Calculated properties

formula, case, theory, remark, result
amorphous SiO2 with 4.1 OH per nm², "reaction O-H* + Mo(cht)(CO)3 → O-Mo(CO)3(cht·H)* (Mo(cht)(CO)3 = tricarbonyl(cycloheptatriene)molybdenum) at a full inhibitor layer of acetic acid (bound by AcOH + OH* → C2H3O2* + H2O; 3.4 per nm²), less one molecule per cell,, 1.45 nm² cell", r²SCAN+rVV10, one patch of a glass that a learned potential made; the slab has a lower form, "qB(reacting O, TS) from Bader charge analysis -1.46 e; qB(reacting H, TS) from Bader charge analysis 0.44 e; qB(reacting Mo, TS) from Bader charge analysis 1.49 e; qB(reacting C, TS) from Bader charge analysis -0.14 e"
van der Waals stack of 3 MoSe₂ monolayers in AbA/BcB/AbA registry, "bottom-up stacking notation, uppercase anions", r²SCAN+rVV10, not checked against measurements, CBM weight on layer 2 from the bottom 43 %; CBM weight on layer 3 from the bottom 29 %